DFT results

F on O's site in a stack of monoclinic HfO2(001) between TiN(111) electrodes, site coordinated to 2 Hf and 1 Ti, 2.2 Å from the electrode's surface plane at interface 1, 6.3×10¹³ cm⁻² / r2SCAN (remark: one site in one model; not checked against measurements) / formation energy at the electrode's Fermi level (against F2 molecules and O2 molecules) 0.73 eV